DFT results

At the r2SCAN level, the (110) surface of zinc gallium sulfide in P-42m shows an E_surf of 0.66 J/m².
According to r2SCAN+rVV10, Co2PdTe6 in P-31m has a net spin moment of 0.00 Bohr magnetons per atom.
According to r2SCAN+U+rVV10, Li2MoBr6 in R-3 has a theoretical density of 4.27 g/cc and an energy relative to competing phases of 32 meV/atom.
At the r2SCAN+rVV10 level, CuAuIn2Te2Se2 in C2 shows an E_form of -0.34 eV per atom.